Task: estimate the PBEsol result for PtCu in P-6m2, hexagonal.
Answer: density 15.97 g cm⁻³, mean NN distance 2.643 angstrom, unit cell dimension a 2.697 angstrom, length of lattice vector c 4.270 angstrom and mean distance between the platinum site and the 12 closest atoms 2.670 angstrom
When PtCu (rhombohedral mineral, R-3m) is measured, the density is 15.63 g/cm³ (calculated from X-ray cell).